With PBE+D3(BJ), we obtain for an As atom occupying a Se lattice site (As$_{\mathrm{Se}}$) (site 4 of 4) in Zr$_{2}$SSe$_{2}$Te (P3m1, trigonal) (1/12 substitution) (remark: doubtful) a DOS near E$_{F}$ (about ±0.4 eV) of 0.485 states/eV per atom.

Calculations on a F atom occupying an O lattice site (F$_{\mathrm{O}}$) (site 1 of 4) in Ru$_{2}$TiWO$_{8}$ (Cmm2, orthorhombic) (12.5% F doping) with GGA-PBE (remark: doubtful: the average over energy may be far from the value at the Fermi level itself, and can even change the other way) yield a DOS near E$_{F}$ (about ±0.4 eV) of 0.318 states/eV per atom.

Calculations on Zr2S3Te (P3m1) (under +3% of biaxial strain in the (0001) plane (on the ordered crystal's own axes)) with SCAN yield a DOS near E$_{F}$ (about ±0.4 eV) of 0.375 states/eV per atom.

Calculations on a neutral vacancy on the cobalt sublattice (site 2 of 2) in Ni2CoRuGe4 (Pm) (32-atom simulation cell) with GGA-PBEsol yield a DOS near E$_{F}$ (about ±0.4 eV) of 0.418 states/eV per atom, a net spin magnetisation per cell of 0.005 Bohr magnetons and a highest spin moment of any atom of 0.003 Bohr magnetons.

With GGA-PBEsol, we obtain for a neutral Sr vacancy in SrCu2O3 (Cmmm) (36-atom cell) a DOS near E$_{F}$ (about ±0.4 eV) of 0.310 states/eV per atom.

With GFN1-xTB (tight binding), we obtain for a neutral Si monovacancy (V$_{\mathrm{Si}}$) (next to 2 C) in Si$_{2}$CGe (Pmm2, orthorhombic) (32-atom host supercell) a DOS near E$_{F}$ (about ±0.4 eV) of 0.256 states/eV per atom.

Calculations on a Bi atom occupying a Ge lattice site (Bi$_{\mathrm{Ge}}$) in ordered Si$_{1.5}$Ge$_{0.5}$C (P2$_{1}$, monoclinic) (1/4 substitution) with DFT-LDA yield a DOS near E$_{F}$ (about ±0.4 eV) of 0.140 states/eV per atom.

With GGA-PBE, we obtain for Ti2NbHfO8 (No. 35) a DOS near E$_{F}$ (about ±0.4 eV) of 0.332 states/eV per atom, an electron spin polarization in an energy window around E$_{F}$ of 48.86 % and a highest spin moment of any atom of 0.338 Bohr magnetons.

Calculations on Ni$_{2}$CoGe$_{6}$ (Immm, orthorhombic) with GGA-PBE yield a DOS near E$_{F}$ (about ±0.4 eV) of 0.393 states/eV per atom.

Calculations on a P atom occupying a C lattice site (P$_{\mathrm{C}}$) in ordered Zr$_{0.5}$Ti$_{0.5}$C (R-3m, rhombohedral) (25% P doping) with AM05 yield a DOS near E$_{F}$ (about ±0.4 eV) of 0.220 states/eV per atom.

With r²SCAN, we obtain for Au$_{2}$Pt$_{3}$Ag (C2, monoclinic) a DOS near E$_{F}$ (about ±0.4 eV) of 0.708 states/eV per atom.

With GGA-PBEsol, we obtain for CeCu2Ge2 (I4/mmm) a DOS near E$_{F}$ (about ±0.4 eV) of 1.156 states/eV per atom, an electron spin polarization in an energy window around E$_{F}$ of 41.92 % and a highest spin moment of any atom of 0.398 Bohr magnetons. Measurements on it find an ordered moment of 0.74 μB (ThCr2Si2 type, for Ce, incommensurate modulated order, neutron powder diffraction).

With DFT-LDA, we obtain for a neutral Cr monovacancy (V$_{\mathrm{Cr}}$) in CrMo$_{2}$TaN$_{4}$ (P-6m2, hexagonal) (32-atom host supercell) a DOS near E$_{F}$ (about ±0.4 eV) of 0.395 states/eV per atom.

With PBE+D3(BJ), we obtain for a neutral H interstitial (H$_{\mathrm{i}}$) in MoW$_{3}$S$_{4}$Te$_{4}$ (Pm, monoclinic) (24-atom host supercell) a DOS near E$_{F}$ (about ±0.4 eV) of 0.306 states/eV per atom.

With GGA-PBE, we obtain for NbSiC$_{2}$ (P3m1, trigonal) a DOS near E$_{F}$ (about ±0.4 eV) of 0.366 states/eV per atom.

Calculations on Mn3Co3Sn2 (Amm2) with GGA-PBE yield a DOS near E$_{F}$ (about ±0.4 eV) of 1.097 states/eV per atom, an electron spin polarization in an energy window around E$_{F}$ of -30.62 % and a highest spin moment of any atom of 2.485 Bohr magnetons.

Calculations on CdPbTe$_{2}$ (R-3m, rhombohedral) with r²SCAN yield a DOS near E$_{F}$ (about ±0.4 eV) of 0.093 states/eV per atom.

With GGA-PBEsol, we obtain for a neutral Ag antisite on the Mg site (Ag$_{\mathrm{Mg}}$) (site 2 of 2) in In$_{3}$Ag$_{3}$Mg$_{2}$ (P-6m2, hexagonal) (24-atom host supercell) (remark: doubtful) a DOS near E$_{F}$ (about ±0.4 eV) of 0.318 states/eV per atom.

Calculations on a Mn atom occupying a Co lattice site (Mn$_{\mathrm{Co}}$) in CsCl-type AlCo (1/16 substitution) with GGA-PBE yield a DOS near E$_{F}$ (about ±0.4 eV) of 0.501 states/eV per atom.

With LAK, we obtain for Ti2IrPdSi4 (Pm) a DOS near E$_{F}$ (about ±0.4 eV) of 0.491 states/eV per atom.

With GGA-PBEsol, we obtain for a Hf atom occupying a Zr lattice site (Hf$_{\mathrm{Zr}}$) in Co$_{7}$Zr$_{4}$Si$_{6}$ (Im-3m, cubic) (1/8 substitution) a DOS near E$_{F}$ (about ±0.4 eV) of 0.529 states/eV per atom.

With GGA-PBE, we obtain for a neutral Ru antisite on the Bi site (Ru$_{\mathrm{Bi}}$) in RuBiO$_{3}$ (R3c, rhombohedral) (30-atom host supercell) a DOS near E$_{F}$ (about ±0.4 eV) of 0.608 states/eV per atom.

Calculations on a neutral Al antisite on the Ru site (Al$_{\mathrm{Ru}}$) in RuAlLa (Imma, orthorhombic) (+2.25% biaxial epitaxial strain on (001) (ordered-phase indexing), 24-atom simulation cell) with GGA-PBE yield a DOS near E$_{F}$ (about ±0.4 eV) of 0.695 states/eV per atom.

Calculations on a Zr atom occupying a Ti lattice site (Zr$_{\mathrm{Ti}}$) in a sheet of TiSe$_{2}$ (1/12 substitution) with r²SCAN yield a DOS near E$_{F}$ (about ±0.4 eV) of 0.191 states/eV per atom.